Calculated properties

compound  symmetry  case  method  remark  result
ZrTi3O8  C222  -1% uniaxial strain along [001]  MACE-MPA-0 (machine-learned potential)  -  strain-induced change in total energy 0.661 meV atom⁻¹; uniaxial stress σ (positive in tension) -1.677 GPa
Al4C2Sn  R3m  -  PBE  -  mean atomic volume 15.7 Å3/atom
HfZrO₄  Pc  -2.4% isotropic strain within the (001) plane  PBE  -  harmonic average of the effective mass of holes over crystal directions 1.642 m_0; strain-induced change in total energy 17.95 meV atom⁻¹; direction-averaged in-plane stress σ_ip (positive for tension) -9.995 GPa
1T-HfSe2  P-3m1  +1% biaxial strain in the (0001) plane  LDA  without LO-TO splitting  maximum zone-center phonon frequency (no LO-TO splitting) 215 1/cm
TlInNP  R3m  -  PBE  doubtful  avg. Fermi velocity v_F 3.880 10⁵ m/s
BiCr₆SbO₁₂  F4̄3m  -  PBE+U  -  total magnetic moment per atom 1.00 μB/atom
MnFeNi₂  Pmmm  -3.6% biaxial strain in (001), no Poisson relaxation  PBEsol  -  total magnetic moment per atom 0.00 μB/atom
L11 NiCu  -  -  PET-OMat-S (machine-learned potential)  -  mean atomic volume 11.2 Å3/atom
GeSb₂S₄  -  free-standing 2D crystal  LDA  doubtful  conduction band minimum below the vacuum level 6.17 eV
SrZnSn₂O₆  P4/mmm  -  rigid-ion Morse (force field)  -  mean atomic volume 13.2 Å3/atom
In5AsSb4  P4/mmm  -  LAK  doubtful  near-Fermi-level density of states (DOS, window half-width ≈ 0.2 eV) 0.444 states/eV per atom
PdTe2  Pa-3  -  r²SCAN  -  G_VRH 24.62 GPa; VRH Young's modulus 66.63 GPa; C11 106.0 GPa; C12 60.45 GPa; C44 25.92 GPa; Voigt-Reuss-Hill Poisson ratio ν_VRH 0.353